DFT results

Task: estimate the r2SCAN0 result for rhodochrosite (MnCO3) [R-3c].
Answer: calculated energy band gap 6.8 eV

Task: estimate the HSEsol result for ZnSO4·7H2O [P212121].
Answer: lattice constant a 6.654 Å, b-axis length 11.781 Å and unit cell dimension c 11.912 Å

Task: estimate the DFT (PBE) result for KPb2Cl5 (potassium lead chloride) [P2_1/c] (remark: it relaxed far from the starting structure).
Answer: highest zone-center phonon frequency with LO-TO splitting 217 1/cm

Q: What does HSE06, corrected for spin-orbit coupling give for AgPd(IO3)3 [P-1] (remark: it relaxed far from the starting structure)?
A: The enthalpy of formation is -0.2 eV per atom.